SnLi$_2$S$_3$ (C2/c), mobile holes (h⁺) by r²SCAN + spin-orbit coupling -> highest power factor over relaxation time (300 K) 42 ×10¹⁰ W/(m K² s), highest power factor over relaxation time (600 K) 64 ×10¹⁰ W/(m K² s), highest power factor over relaxation time (900 K) 79 ×10¹⁰ W/(m K² s)
ZnSe (R3m) by DFT (r2SCAN) -> rms displacement along one axis at 0 K (Zn) 0.048 Å, rms displacement along one axis at 0 K (Se) 0.042 Å
Mn2Pd2Au (C2/m) by r²SCAN + spin-orbit coupling -> orbital moments (spins along b, Mn) 0.008 μB, orbital moments (spins along [1 0 0.23], Mn) 0.013 μB, orbital moments (spins along [1 0 0.23], Pd) 0.009 μB, orbital moments (spins along [1 0 0.23], Au) 0.008 μB
AuPdSr (Imma) by DFT (r2SCAN) -> field gradient Vzz (Au) -29.8 ×10²¹ V/m², field gradient's asymmetry (Au) 0.05, quadrupole coupling size (Au) 394 MHz, highest NQR line (Au) 197 MHz
BiPd$_6$Cr (P4/mmm) by r²SCAN + spin-orbit coupling -> orbital moments (spins along c, Cr) 0.038 μB, orbital moments (spins along c, Bi) 0.004 μB, orbital moments (spins along [110], Cr) 0.033 μB, orbital moments (spins along [110], Bi) 0.004 μB
CaGeN$_2$(110) [I$\bar{4}$2d]/PbTe(111) [Fm$\bar{3}$m] by r²SCAN+rVV10 with HSE06 band edges (remark: this method missed its lab check) -> conduction offset (film less substrate) 2.55 eV
TiIn$_2$O$_5$ (Pnma), neutral V$_{\mathrm{Ti}}$ defect, under titanium-rich conditions by DFT (r2SCAN) -> unrelaxed formation energy 17.32 eV, change of net moment 2 μB
MoCr$_2$F$_8$ (C2/m) by DFT (r2SCAN) -> Curie temperature 158 K, mean field temperature 284 K, Curie Weiss temperature 85 K, magnon bandwidth 87 meV, spin wave stiffness 209 meV Å², exchange stiffness 2.4 pJ/m
Bi$_2$Sr$_4$S (Cmce) by r²SCAN + spin-orbit coupling (remark: The undoped crystal's own electrons and holes change the coefficient by 10 μV/K or more up to 10¹⁸ per cm³ at 900 K, and the second set's often at heavier doping and lower temperature too. Those values hang on the gap, and on giving electrons and holes the same relaxation time. r2SCAN usually makes a gap too narrow. HSE06 gives these bands a gap of 0.62 eV) -> undoped carriers of each sign (300 K) 9.6e+12 per cm³
Hg$_2$P$_3$Cl (C2/c) by DFT (r2SCAN) -> field gradient Vzz (Hg) -57.6 ×10²¹ V/m², field gradient's asymmetry (Hg) 0.12, quadrupole coupling size (Hg) 539 MHz, highest NQR line (Hg) 270 MHz
ZnCrZr$_2$ (P4/mmm) by r²SCAN + spin-orbit coupling -> orbital moments (spins along c, Zr) -0.016 μB, orbital moments (spins along a, Zr) -0.013 μB
YTe$_3$ (Cmcm) by r²SCAN+rVV10 -> daylight through a 10 nm film 56 %
Ag$_2$PF$_6$ (C2/c) by DFT (r2SCAN) -> sunlight absorbed by an opaque piece 72 %, daylight through a 10 nm film 99 %
MnWP$_2$ (P6$_3$/mmc) by r²SCAN + spin-orbit coupling -> magnetic anisotropy energy 1.9 meV per magnetic atom
Pt$_4$Rh$_4$Cr (I4/mmm) by DFT (r2SCAN) -> field gradient Vzz (Pt) -1.65 ×10²¹ V/m², field gradient's asymmetry (Pt) 0.97
AuHf$_2$ (I4/mmm), neutral V$_{\mathrm{Hf}}$ defect, under hafnium-rich conditions by DFT (r2SCAN) (remark: ends as Au on Hf's site beside a vacancy of Au) -> defect formation energy 3.09 eV